- single Au adatom at an A step (with a square microfacet) of Ti(0001): DFT (PBEsol) nearest-neighbour distance to Ti at the foot of the step 2.65 Å, Hirshfeld spin moment, absolute value, at the step's foot 0.02 Bohr magnetons